{"compound": "alpha-tungsten monoboride", "system": "r2SCAN structure", "method": "HSE06", "average Fermi velocity [×10⁵ m/s]": 8.44}